Task: estimate the HISS result for SrCd3O4 (space group Cmmm).
Answer: band gap calculated with HISS 2.27 eV and calculated E_g^dir − E_g (HISS) 0.01 eV